GGA-PBEsol predicts that rutile-type iridium dioxide (+2.4% biaxial strain in the (001) plane, other dimensions held) has an electronic density of states near the Fermi level (within about 0.2 eV) of 0.513 states/eV per atom, a ħω_p (directional average) of 3.767 eV, a basal-plane Drude plasma energy ħω_p of 4.066 eV, an ωp ∥ c of 3.083 eV, a ρ0λ averaged over transport directions of 12.25 10⁻¹⁶ Ω m² and a basal-plane ρλ of 10.96 10⁻¹⁶ Ω m².